Simulation summary

NaBiHf<sub>2</sub>O<sub>6</sub> [C2/m] by HSE06 → calculated smallest direct gap 4.400 eV, hole mass (harmonic mean over directions) 1.708 m_e
Hf<sub>3</sub>Mn<sub>2</sub>Co<sub>2</sub> [C2/m] by SevenNet-0 (machine-learned potential) (remark: without LO-TO splitting) → highest zone-center phonon frequency 240 cm⁻¹
CuSiPS [R3m] by MACE-MPA-0+D3(BJ) (machine-learned potential) → volume 17 Å³ per atom
HfTiAu8Zn6 [Cmmm], -1.2% uniaxial strain along [100] by r2SCAN → volume 16 Å³ per atom